DFT results

Ga₂AlP₂Sb [#156]
functional: GGA-PBEsol
lowest zone-centre optic mode frequency (negative when imaginary): 51.96 cm-1